ωB97M-V without VV10//ωB97X-D3(BJ) run on gaseous C(OH)2, name: dihydroxocarbon (remark: not checked against measurements) finished: isotropic static electronic polarizability = 3.77 Å3
scalar-relativistic PBE0 run on isolated C⁰–Te⁰ atom pair, lowest state identified, atoms colliding head-on, vs. initial relative kinetic energy (remark: not checked against measurements) finished: r_min at 1000 eV = 0.4336 angstrom, r_min at 3000 eV = 0.2745 angstrom
r²SCAN+rVV10 run on β-Si3N4 (0001) facet functionalized with NH2 at 6.0/nm² and NH at 6.0/nm², O atom (in C6O6W; bonded to C; 5.8 Å above the adsorbate-free surface's top heavy atom) of reacted W(CO)6 (turned into C6H2NO6W (with NH2 from the slab, on Si)), adsorption density 0.67 nm⁻² (remark: other products may be lower) finished: O-C bond distance = 1.15 angstrom
PBE0-D3(BJ)/SMD//B3LYP-D4 with no outer waters and a literature proton hydration energy run on the aqueous equilibrium [CrO3Cl]⁻ + Cl⁻ + H⁺ ⇌ [CrO2Cl2(OH)]⁻ (remark: not checked against measurements, and ωB97M-V/SMD's mean absolute error on binding constants is 8.1 log units) finished: log K value for the reaction at 25 °C = -8.0
HSE06 on r²SCAN geometries run on amorphous InGaZnO4 with a low mass density of 5.53 g cm⁻³, In atom (bonded to 5 O; to 6 O without the defect; 2.56 Å from the defect) at an O vacancy (charge +2; the missing O was bonded to 3 In and 1 Ga; nearest metals Ga at 2.1 Å, In at 2.3 Å, In at 2.6 Å, In at 2.6 Å and Ga at 3.3 Å) (remark: such values missed their lab check, which had only other elements; a learned potential made the glass; includes a lasting rearrangement of the glass) finished: ¹¹⁵In NQCC (C_Q) = 130 MHz
PBEsol ΔSCF on r²SCAN+rVV10 geometries run on Cu(111) (clean surface), surface Cu atom (bonded to 9 Cu, and to Si of the adsorbate; level with the adsorbate-free surface's top heavy atom; Cu-Cu 2.48 to 2.58 Å, Cu-adsorbate Si 2.79 Å) beside reacted Si(nPr)Cl3 (split into C3H7Cl2Si (on Cu) and Cl (on Cu)), adsorption density 1.14 nm⁻² (remark: its lab check passed, but had no case like this; other products may be lower) finished: Cu 2p3/2 binding energy (referenced to the Fermi level, calibrated to one measured line) = 932.61 eV, ΔBE(Cu 2p3/2) vs. the substrate peak = -0.20 eV
r²SCAN-D4//ωB97X-D3(BJ) run on abstraction reaction SiH2Cl2 + H → SiH2Cl + HCl in the gas phase finished: ΔHr(T = 298 K) = 24.8 kJ mol⁻¹
scalar-relativistic CCSD(T) run on isolated Ne⁰–Cd⁰ atom pair, lowest state found, E(AB) − E(A) − E(B) (remark: not checked against measurements) finished: interaction energy at a separation of 0.5 Å = 955.9 eV, interaction energy at a separation of 0.6 Å = 538.5 eV, interaction energy at a separation of 0.7 Å = 321.8 eV, interaction energy at a separation of 0.8 Å = 201.3 eV, interaction energy at a separation of 0.9 Å = 130.7 eV, interaction energy at a separation of 1 Å = 86.59 eV
PBE0-D3(BJ) run on gas-phase reaction TiCl4(PMe3) → TiCl4 + PMe3 (remark: not checked against measurements) finished: BDE at 298 K = 89.7 kJ mol⁻¹, ΔS(298 K, 1 bar) for the reaction = 160 J/(mol K)
r²SCAN ΔSCF run on metal-insulator-metal stack (amorphous HfO2, TaN(001) electrodes), O atom (bonded to 4 Hf at 2.12 to 2.29 Å; 4.1 Å into the amorphous HfO2 from the electrode's outer plane) in a stack (remark: atoms' shifts narrowly missed their lab check; one small model of the interface; the shift's zero is unsure by a few tenths of an eV) finished: oxygen 1s binding energy minus its average over the amorphous HfO2 region 3 to 5.5 Å away from the metal = 0.24 eV
r²SCAN ΔSCF on r²SCAN+rVV10 geometries run on clean α-Al2O3(0001) slab, surface Al atom (bonded to 3 O, and to Ru of the adsorbate; 0.5 Å above the adsorbate-free surface's top heavy atom) beside intact adsorbed RuCp2, adsorption density 0.73 nm⁻² (remark: its lab check passed, but had no case like this) finished: ΔBE(Al 2p3/2) vs. the substrate peak = -0.46 eV, Al 2p3/2 BE shift from the substrate line (initial-state part only) = -0.27 eV, screening component of the substrate-referenced aluminum 2p3/2 binding-energy shift = -0.19 eV
r²SCAN+rVV10 run on α-cristobalite SiO2(101) with 4.9 single silanols per nm², band of the Si-H stretch of SiH2 bonded to two O (2 modes per cell) at the reacting site after the step O-SiH3* + H2O → O-SiH2(OH)* + H2 (earlier: SiH3(NiPr2) binds at O-H and loses NiPr2 as HNiPr2), 1.6 nm² cell (remark: the product may have lower forms) finished: d_avg of the bonds involved in the stretching mode = 1.475 angstrom, Cartesian force constant of the bonded pair projected onto the bond axis = 17.2 eV/Å²
r2SCAN meta-GGA run on Σ5 [001] asymmetric tilt CSL boundary joining the (740) and (810) planes in fcc aluminum (remark: not checked against measurements) finished: W_sep = 1.62 J m-2
DD-RSH-CAM run on 2H-WS2, Pb substitutional on W finished: d_min(Pb–S), q = 0 = 2.57 angstrom, displacement of Pb from the lattice site in charge state 0 = 0.07 angstrom, d_min(Pb–S), q = -2 = 2.56 angstrom, displacement of Pb from the lattice site in charge state -2 = 0.12 angstrom
DD-RSH-CAM run on ferroelectric orthorhombic ZrO2, Cl at an interstitial site (remark: a lower state may be missing; the guest may have taken a host atom's site; this method missed its lab check) finished: trap level Et − Ev (+1/−1) = 2.92 eV, trap depth Ec − Et (+1/−1) = 3.55 eV, trap level Et − Ev (−1/−2) = 5.52 eV, trap depth Ec − Et (−1/−2) = 0.94 eV
r²SCAN+rVV10 run on HfCp(NMe2)3 adsorbed on a free monolayer of h-BN, molecular adsorption, coverage 0.74 nm⁻² finished: surface distortion energy = 0.01 eV, adsorbate deformation energy = 0.09 eV, adsorbate-slab interaction energy, excluding deformation energies = -0.75 eV, ΔEc,nl on adsorption (nonlocal dispersion term) = -0.54 eV